Calculated properties

When the (10-10) surface of ZrTi (P-3m1) (7.9 Å film) is calculated with GGA-PBE, the density of states within about 0.2 eV of the Fermi energy is 1.458 states/eV per atom.